Simulation summary

When a Ge dopant on an Al site next to interstitial N in wurtzite AlN (charge +1, spin 1/2, about Cs symmetry, nucleus: N with 4 Al at 1.85 to 1.91 Å, 3.64 Å from the atom with the most spin, mean of 2 alike) is calculated with DD-PBE0 on HSE06 geometries, the isotropic ¹⁴N hyperfine coupling a is 3.90 MHz, the axial ¹⁴N hyperfine coupling b (A∥ = a + 2b) is 1.49 MHz, the quadrupole coupling eQVzz/h of ¹⁴N is -0.66 MHz and the net spin on the atom (in its Voronoi cell) is 0.025 electrons.